Formula; Space group; Case; Theory; Result
FeMoN2; P63/mmc; (10-10) surface, ending in N over FeMo; DFT (r2SCAN); atom-projected moment m of the Fe atoms closest to the surface 3.25 μ_B
ZnMnSnF6; P-31c; (10-10) surface, ending in Zn (out of ZnMn) over half a plane of F, half a plane of F, Mn (out of ZnMn) and Sn2F4; r2SCAN+U; atom-projected moment m of the Mn atoms closest to the surface 4.25 μ_B
Ti2VAl3; Cmmm; (110) surface, terminated by half a plane of V, with Al beneath; DFT (r2SCAN); atom-projected moment m of the V atoms closest to the surface 2.40 μ_B
BaFe2As2; I4/mmm; (101) surface, terminated by half a plane of Ba, with Fe beneath; DFT (r2SCAN); atom-projected moment m of the Fe atoms closest to the surface 2.81 μ_B
YMnSe3; Pnma; (100) surface, Se-terminated, with Y beneath; DFT (r2SCAN); atom-projected moment m of the Mn atoms closest to the surface 4.02 μ_B
NiRhF6; R-3; (0001) surface, terminated by half a plane of Ni, with 3 F beneath; DFT (r2SCAN); "atom-projected moment m of the Ni atoms closest to the surface 1.71 μ_B; atom-projected moment m of the Rh atoms closest to the surface 0.53 μ_B"
Yb2(C2O4)(HPO3)2·4H2O; P-1; (100) surface, ending in OH (out of OH2) over H (out of OH2) and O; DFT (r2SCAN); atom-projected moment m of the Yb atoms closest to the surface 0.93 μ_B
Ba2InIrO6; Fm-3m; (111) surface, ending in half a plane of In over BaO3; DFT (r2SCAN); atom-projected moment m of the Ir atoms closest to the surface 1.01 μ_B
Co3(BO3)2 kotoite; -; (010) surface, O-terminated, with half a plane of B, 2 O and 3 Co beneath; r2SCAN+U; atom-projected moment m of the Co atoms closest to the surface 2.45 μ_B
thortveitite-type Mn2P2O7; C2/m; (110) surface, ending in 2 O over Mn; r2SCAN+U; atom-projected moment m of the Mn atoms closest to the surface 4.14 μ_B
Mn5Co3; Cmmm; (110) surface, terminated by half a plane of Mn, with Co beneath; DFT (r2SCAN); "atom-projected moment m of the Mn atoms closest to the surface 4.07 μ_B; atom-projected moment m of the Co atoms closest to the surface 1.56 μ_B"
Ba2MnO3; C2/c; (010) surface, ending in half a plane of Mn4O2 over 2 O; r2SCAN+U; atom-projected moment m of the Mn atoms closest to the surface 3.69 μ_B
BaMn(CO3)2; R-3; (10-14) surface, ending in O over O and O; r2SCAN+U; atom-projected moment m of the Mn atoms closest to the surface 4.19 μ_B
NaLaNiWO6; P21/m; (100) surface, ending in 2 O over O and Na; r2SCAN+U; atom-projected moment m of the Ni atoms closest to the surface 1.59 μ_B
Gd2Mo3O12; P-421m; (101) surface, ending in O over O and O; DFT (r2SCAN); atom-projected moment m of the Gd atoms closest to the surface 6.82 μ_B
Na2Mn(SO4)2; C2/c; (111) surface, Na-terminated, with O beneath; r2SCAN+U; atom-projected moment m of the Mn atoms closest to the surface 4.18 μ_B
La2Cu2O5; Pbam; (010) surface, O-terminated, with La beneath; DFT (r2SCAN); atom-projected moment m of the Cu atoms closest to the surface 0.50 μ_B
Pu3Si2; P21/c; (10-1) surface, ending in Pu over Pu and 2 Si; DFT (r2SCAN); atom-projected moment m of the Pu atoms closest to the surface 5.07 μ_B
LiFe6Ge4; R-3m; (10-11) surface, terminated by half a plane of Li, with FeGe beneath; DFT (r2SCAN); atom-projected moment m of the Fe atoms closest to the surface 2.84 μ_B
CaAgGe2O6; C2/c; (110) surface, O-terminated, with Ca beneath; DFT (r2SCAN); atom-projected moment m of the Ag atoms closest to the surface 0.42 μ_B
Eu3NbO6; P21/c; (10-1) surface, O-terminated, with O and O beneath; DFT (r2SCAN); atom-projected moment m of the Eu atoms closest to the surface 6.41 μ_B
Zr6MnSe2; P-62m; (10-10) surface, Zr-terminated, with Se, Zr and Zr2Mn beneath; DFT (r2SCAN); atom-projected moment m of the Mn atoms closest to the surface 2.49 μ_B
AlTi2O5; Cmcm; (001) surface, terminated by half a plane of AlO, with O beneath; DFT (r2SCAN); atom-projected moment m of the Ti atoms closest to the surface 0.28 μ_B
URh2Ge2; I4/mmm; (001) surface, terminated by half a plane of U, with Ge beneath; DFT (r2SCAN); atom-projected moment m of the U atoms closest to the surface 2.50 μ_B
BaMn2Ge2; I4/mmm; (101) surface, Ge-terminated, with Mn beneath; DFT (r2SCAN); atom-projected moment m of the Mn atoms closest to the surface 3.71 μ_B
Ba2CrNbO6; P63/mmc; (11-22) surface, terminated by O (out of BaO3), with half a plane of BaO, O, Nb, BaO2 (out of BaO3), Cr, BaO3, Cr, BaO3, Nb, O, BaO, O, Nb, BaO3 and Cr beneath; r2SCAN+U; atom-projected moment m of the Cr atoms closest to the surface 2.25 μ_B
BaMgNiF6; P-31c; (10-12) surface, ending in 4 F over MgNi; r2SCAN+U; atom-projected moment m of the Ni atoms closest to the surface 1.71 μ_B
Gd5Ir2; C2/c; (001) surface, GdIr-terminated, with Gd beneath; DFT (r2SCAN); atom-projected moment m of the Gd atoms closest to the surface 7.17 μ_B
Pu3Co; Cmcm; (021) surface, Pu-terminated, with PuCo beneath; DFT (r2SCAN); "atom-projected moment m of the Pu atoms closest to the surface 5.17 μ_B; atom-projected moment m of the Co atoms closest to the surface 1.07 μ_B"
Ca4Ru2O9; P21/c; (100) surface, terminated by half a plane of Ca, with O and CaO beneath; DFT (r2SCAN); atom-projected moment m of the Ru atoms closest to the surface 1.35 μ_B
face-centered cubic Pd; -; (100) surface, Pd-terminated, with Pd beneath; DFT (r2SCAN); atom-projected moment m of the Pd atoms closest to the surface 0.32 μ_B
betaII-Li2MnSiO4; -; (110) surface, Mn-terminated, with O beneath; r2SCAN+U; atom-projected moment m of the Mn atoms closest to the surface 3.96 μ_B